DFT results

With r2SCAN, we obtain for SrMgGa<sub>2</sub>Si (space group #44) a mean net atomic charge of Sr from Bader analysis of 1.36 e, a mean net atomic charge of Mg from Bader analysis of 1.50 e, a mean net atomic charge of Ga from Bader analysis of -0.73 e and a mean net atomic charge of Si from Bader analysis of -1.41 e. With r2SCAN, we obtain for Y<sub>2</sub>PdAu<sub>3</sub>Ga<sub>4</sub> (space group #115) a mean net atomic charge of Y from Bader analysis of 1.81 e, a mean net atomic charge of Pd from Bader analysis of -0.73 e, a mean net atomic charge of Au from Bader analysis of -1.35 e and a mean net atomic charge of Ga from Bader analysis of 0.29 e. With r2SCAN, we obtain for CaZnTi<sub>2</sub>O<sub>6</sub> (space group #15) a mean net atomic charge of Ca from Bader analysis of 1.64 e, a mean net atomic charge of Zn from Bader analysis of 1.34 e, a mean net atomic charge of Ti from Bader analysis of 2.28 e and a mean net atomic charge of O from Bader analysis of -1.26 e. Calculations on SrLaAsTe (space group #160) with r²SCAN+rVV10 yield a mean net atomic charge of Sr from Bader analysis of 1.45 e, a mean net atomic charge of La from Bader analysis of 1.70 e, a mean net atomic charge of As from Bader analysis of -1.80 e and a mean net atomic charge of Te from Bader analysis of -1.36 e. Calculations on CaPt4In6 (space group P-6m2) with r2SCAN yield a mean net atomic charge of Ca from Bader analysis of 1.47 e, a mean net atomic charge of Pt from Bader analysis of -1.25 e and a mean net atomic charge of In from Bader analysis of 0.59 e. Calculations on Hf<sub>2</sub>TiPd<sub>4</sub>As<sub>4</sub> (space group #6) with r2SCAN yield a mean net atomic charge of Hf from Bader analysis of 1.73 e, a mean net atomic charge of Ti from Bader analysis of 1.51 e, a mean net atomic charge of Pd from Bader analysis of -0.45 e and a mean net atomic charge of As from Bader analysis of -0.79 e. With r2SCAN, we obtain for Co<sub>4</sub>As<sub>3</sub>P (space group #6) a mean net atomic charge of Co from Bader analysis of 0.20 e, a mean net atomic charge of As from Bader analysis of -0.17 e and a mean net atomic charge of P from Bader analysis of -0.32 e. With r2SCAN, we obtain for SrMgAu<sub>11</sub> (space group #12) a mean net atomic charge of Sr from Bader analysis of 1.51 e, a mean net atomic charge of Mg from Bader analysis of 1.64 e and a mean net atomic charge of Au from Bader analysis of -0.29 e. With r2SCAN, we obtain for rock-salt ytterbium monosulfide (space group #225) a mean net atomic charge of Yb from Bader analysis of 1.53 e and a mean net atomic charge of S from Bader analysis of -1.53 e. With r2SCAN, we obtain for Mg16TaAl12 (space group I-43m) a mean net atomic charge of Mg from Bader analysis of 1.39 e, a mean net atomic charge of Ta from Bader analysis of -0.25 e and a mean net atomic charge of Al from Bader analysis of -1.83 e. With r²SCAN+rVV10, we obtain for Cs2Li2SnBr6 (space group C2/m) a mean net atomic charge of Cs from Bader analysis of 0.86 e, a mean net atomic charge of Li from Bader analysis of 0.89 e, a mean net atomic charge of Sn from Bader analysis of 1.22 e and a mean net atomic charge of Br from Bader analysis of -0.79 e. With r2SCAN, we obtain for KLuGe2O6 (space group C2/c) a mean net atomic charge of K from Bader analysis of 0.85 e, a mean net atomic charge of Lu from Bader analysis of 2.25 e, a mean net atomic charge of Ge from Bader analysis of 2.49 e and a mean net atomic charge of O from Bader analysis of -1.35 e.